Formula  Functional  Remark  Energy above hull [meV/atom]  Density [g/cm³]  observed
rhombohedral holmium oxyfluoride  r2SCAN meta-GGA  4f levels left out  0.0  8.66  HoOF (phase not stated): density = 8.4 g/cm³